Calculated properties

## reaction Rh(EtCp)(cod)* + O* → Rh(cyclo[CH2CH2CHCHCH2CHCHCH])(EtCp)* + OH* on Rh(111) precovered with 7.6 O per nm², 1.57 nm² cell, cod: 1,5-cyclooctadiene
harmonic transition-state theory on RPBE//rev-vdW-DF2 results
remark: includes a transfer of charge that depends on the cell, and is probably overstated; the layer has a lower arrangement that the search missed; the layer rearranges into a higher form than its reference, and a lower one may exist; the search may have missed a lower arrangement of the layer; may be too fast, as any rise to the separated fragments isn't counted
log10 of the forward rate constant in s⁻¹ (200 °C, per site at unit coverages): 4.8
log10 of the forward rate constant in s⁻¹ (300 °C, per site at unit coverages): 6.2
log10 of the forward rate constant in s⁻¹ (400 °C, per site at unit coverages): 7.3

## dissociation of adsorbed CH3CH2CHC into adsorbed CH3CHCHC and H on Ir(100)
harmonic transition-state theory on rev-vdW-DF2 results
remark: this method missed its lab check on barriers
log10 of the forward rate constant in s⁻¹ (200 °C): 6.9
log10 of the forward rate constant in s⁻¹ (300 °C): 7.9
log10 of the forward rate constant in s⁻¹ (400 °C): 8.6
log10 of the backward rate constant in s⁻¹ (300 °C, per site at unit coverages): 4.2